We ran vdW-DF2 on ordered Sn<sub>0.5</sub>Si<sub>0.5</sub>O<sub>2</sub> (space group Cmmm) and found that its calculated energy band gap is 2.2 eV.
When intermetallic MnGa (space group P2<sub>1</sub>3) (on the lattice of MnSi) is calculated with DFT (LDA), the calculated energy band gap is 0.0 eV.
We ran r²SCAN+D3(BJ)-ATM on Bi2STeCl2 (space group P3m1) (+2% uniaxial strain along [0001], other dimensions held) and found that its calculated energy band gap is 1.3 eV.
When CaMgS2 (space group P4/mmm) is calculated with DD-r²SCANH, the calculated energy band gap is 3.9 eV.